Simulation summary

formula, system, theory, remark, "classical barrier to hole trapping by the defect in charge state 0, from configuration-coordinate curves [eV]", Marcus barrier height for hole trapping at the defect with charge 0 [eV]
bixbyite diindium trioxide, "Al_In, In sublattice position coordinated by 6 O atoms, mean separation 2.18 Å, total spin magnetization 1 μB (charge state +1), 0 μB (charge state 0), metastable state of the +1 defect", hybrid DFT (HSE06), "the host also self-traps holes; from an extrapolated curve; such barriers missed their lab check, and real ones can be far lower", 0.07, 0.10